Calculated properties

DFT-HSE06 gives LaSc7Cr8Te8O48 in P-1 a volume per atom of 11 Å3/atom.

r2SCAN+rVV10 predicts that NbZn2Ga in P4/mmm has a shear modulus μ of 92 GPa and a Young's modulus of 229 GPa.

DFT-HSE06 gives LTT La2CoO4 a calculated direct band gap of 2.93 eV.

DFT-r2SCAN predicts that Ag2TeO3 in P21/c has a shear modulus μ of 8 GPa and a Young's modulus of 23 GPa.

DFT-r2SCAN predicts that an interstitial He atom in ScHf5N6 in C2/m has a He-induced change in net cell magnetic moment (one atom added) of 0.00 μB.

r2SCAN+U predicts that Lu7GaW8O32 in C2 has a volume per atom of 12 Å3/atom.

r2SCAN+rVV10, averaged at 300 K gives NaLi2AsO4 in Pmn2_1 an avg. mh* of 5.21 m0.

DFT-r2SCAN predicts that Zr3PSe3 in P2_1/m has a K0 of 73 GPa.